Computed values

At the rev-vdW-DF2 level, CdSbBr (space group P21/m) shows a crystallographic density Dx of 5.65 g/cm3 and an energy relative to competing phases of 42 meV per atom.
At the DFT-r2SCAN level, a (301)-oriented surface of NiBeP (space group Pnma, #62) (ISPIN = 1) shows a work function φ of 4.69 eV.
According to DFT-r2SCAN, a (101)-oriented surface of Ni2InGe (space group P21/m, #11) (ISPIN = 1) has a surface formation energy of 1.20 J m-2.
At the DFT-r2SCAN level, Pr3CdN (space group Pm-3m) shows a formation energy per atom of -0.79 eV/atom.
At the derived from a search for surface states (r2SCAN) level, BaNd2ZnO5 (space group I4/mcm, #140) (remark: may differ on a face or cut of like energy; 4f levels left out) shows a semi-local surface gap normalised to the bulk value, Eg,surf/Eg,bulk of 100 %.
At the the study of adsorption in BEEF-vdW (on RPBE's structures) level, the (301) surface of Pd6CuGa2 (space group P42/mnm) shows a BEEF-vdW ensemble spread in ΔE_ads(OH) of 0.20 eV, a BEEF-vdW ensemble spread in ΔE_ads(OOH) of 0.31 eV and a BEEF-vdW ensemble standard deviation of E_ads(OH) − E_ads(OOH) of 0.17 eV.
According to r2SCAN+rVV10, a (001)-oriented surface of AgPbBr3 (space group Cmcm, #63) has a surface formation energy of 0.33 J m-2.
According to derived from HSE06, and from a hydrogen-like model (on r2SCAN's band mass), and from the study of a defect (r2SCAN, against HSE06's band edges), F on O's site in Ca3GeO (space group Pnma) has a charged-defect formation energy of ionized fluorine (Fermi energy at the CBM) of 0.99 eV.
At the DFT-r2SCAN level, a (110)-oriented surface of Sr16Ge15SiO48 (space group Fm-3m, #225) (remark: may be polar) shows a surface formation energy of 1.56 J m-2.
According to DFT-r2SCAN, the (102) surface of Pd2Ag (space group I4/mmm) has a surface formation energy of 1.43 J m-2.
According to DFT-r2SCAN, NbSiO4 (space group I41/a, #88) has a formation energy per atom of -2.79 eV/atom.
According to r2SCAN+rVV10, LaSn2 (space group Cmmm) has a bulk modulus B0 of 53 GPa.